formula; space group; case; functional; remark; result
the second intermediate in the aqueous cleavage of the Ge-Ge bond of Ge(GeH3)2(OH)-GeH3 (a cluster model of germanium) by water (helped by NH3); -; "3 further explicit waters, etchant at 1 mol/L, associative path; at this point: with the bond broken and a new group on the center"; B3LYP-D4/C-PCM; -; Ge-Ge distance (bond to the leaving group) 4.377 Å
In-Ga-O in the amorphous phase (In:Ga at. ratio 1:5); -; "Ga atom (bonded to 4 O; 3.41 Å from the defect) (the higher in coupling of 2 such) at an O vacancy with two H 4.0 and 5.8 Å away (charge +2; as one H on metal and a hydroxyl; the missing O was bonded to 3 Ga; the metals nearest to the vacant site are Ga at 2.1 Å, Ga at 2.2 Å, Ga at 2.6 Å, Ga at 2.8 Å and Ga at 3.0 Å)"; r²SCAN; "such values missed their lab check; a learned potential made the glass; includes a lasting rearrangement of the glass"; "quadrupole coupling C_Q of ⁷¹Ga -14.7 MHz; field-gradient asymmetry η 0.12"
molybdenite (moly disulfide); P63/mmc; In(Mo) center; HSE06; "a lower state may be missing; not checked against measurements"; transition level below conduction band (-1/-2) 0.34 eV
In-Zn-O in the amorphous phase (In:Zn at. ratio 1:1); -; "O atom (bonded to 3 In; 3.10 Å from the defect) at an O vacancy holding one H (charge -1; as H on metal; the missing O was bonded to 1 In and 3 Zn; nearest metals Zn at 2.2 Å, Zn at 2.2 Å, Zn at 2.2 Å, In at 2.3 Å and Zn at 2.7 Å)"; HSE06 on r2SCAN geometries; "such values missed their lab check; a learned potential made the glass; it may ionize in a larger cell; metals trap two of the electrons, and in HSE06 such forms are almost never as stable as charge +1"; quadrupole coupling C_Q of ¹⁷O 2.57 MHz
monoclinic ZrO2; P21/c; N on O's site next to Ti on Zr's site, charge +2, spin 1/2, on the O site with 3 Zr at a mean 2.09 Å, about C1 symmetry, nucleus: O with 1 N at 1.36 Å, 2 Zr at 2.26 to 2.28 Å and 1 Ti at 2.28 Å, 1.36 Å from the atom with the most spin; PBEsol on HSE06 geometries; -; "isotropic ¹⁷O hyperfine coupling a -4.66 MHz; axial ¹⁷O hyperfine coupling b (A∥ = a + 2b) -21.7 MHz; quadrupole coupling eQVzz/h of ¹⁷O -10.2 MHz; net spin on the atom (in its Voronoi cell) 0.132 electrons"
the reaction RhCl(PF3)2* → RhCl(PF3)* + PF3* on Rh(111) precovered with 15.9 Zn per nm²; -; 1.57 nm² cell; harmonic transition-state theory on r2SCAN+rVV10//rev-vdW-DF2; "the same calculation in rev-vdW-DF2 missed its lab check on clean surfaces' barriers; it may split as it lands; no saddle was found on the path; the slab's lower magnetic state isn't used; may be too fast, as any rise to the separated fragments isn't counted"; "log10 of the forward rate constant in s⁻¹ (200 °C) -1.1; log10 of the forward rate constant in s⁻¹ (300 °C) 1.8; log10 of the forward rate constant in s⁻¹ (400 °C) 3.8"
monoclinic hafnium(IV) oxide; P21/c; (V(O)–Ca(Hf)) defect complex, net charge +1, electron spin 1/2, host O site with 3 bonds to Hf averaging 2.08 Å, symmetry close to C1; HSE06; this charge is never the stable one; "net spin on all the Ca atoms 0.00 electrons; net spin on all the Hf atoms -0.03 electrons; net spin on all the O atoms 1.03 electrons"
cubic boron monoarsenide; F-43m; Nb(B) center; DD-RSH-CAM; -; zero phonon line (electron capture at charge +1) 1.12 eV
amorphous InGaZnO4 of low density (5.24 g/cm³); -; "In atom (neighbours O at 2.01, 2.03, 2.05 and 2.12 Å; nearest metal In at 3.07 Å; 2.57 Å from the defect) at an O vacancy with one H 3.9 Å away (charge 0; as H on metal; the missing O was bonded to 1 In, 2 Ga and 1 Zn; the metals nearest to the vacant site are In at 2.0 Å, Zn at 2.3 Å, Zn at 2.4 Å, In at 2.6 Å and Zn at 3.5 Å)"; LAK on r2SCAN geometries; "a learned potential made the glass; it may ionize in a larger cell; this form is never the stable one in HSE06"; "net s spin on the atom (in its PAW sphere) 0.012 electrons; net p spin on the atom (in its PAW sphere) 0.002 electrons; net d spin on the atom (in its PAW sphere) 0.001 electrons"
OsAl; Pm-3m; Ca migration by the vacancy mechanism, on Os's site, paired with a vacancy of Os; r²SCAN; -; "Bader charge of Ca (in the lowest state) 1.15 e; magnetic moment of Ca (in the lowest state) 0 μB; relaxation volume (in the lowest state) 11.5 Å³; shortest Ca-Al distance (in the lowest state) 2.75 Å; shortest Ca-Os distance (in the lowest state) 2.98 Å"
ruthenia (RuO2); P42/mnm; bound Ar–vacancy pair, with the vacancy on the O site,, Ar coordinated by 3 Ru and 9 O; r²SCAN; run without spin, though r2SCAN would give the crystal moments; "Bader charge of Ar 0.03 e; Bader volume of Ar 14.5 Å³"
amorphous In-Ga-Zn oxide (In:Ga:Zn = 1:4:1); -; "O atom (bonded to 1 In and 2 Ga; 2.69 Å from the defect) at an O vacancy with one H 2.0 Å away (charge -1; as H on metal; the missing O was bonded to 1 In and 2 Ga; the metals nearest to the vacant site are Ga at 1.5 Å, In at 1.6 Å, Ga at 2.3 Å, Ga at 3.3 Å and Zn at 3.6 Å)"; r²SCAN; "not checked against measurements; a learned potential made the glass; metals trap two of the electrons, and in HSE06 such forms are almost never as stable as charge +1; without the cell's charged background, about 0.2 eV higher per unit of positive charge; with the core hole its sign may differ"; "initial-state O 1s binding-energy shift (relative to its element's mean in the defect-free film) 0.17 eV; initial-state O 1s binding-energy shift (relative to the same atom without the defect) -0.08 eV"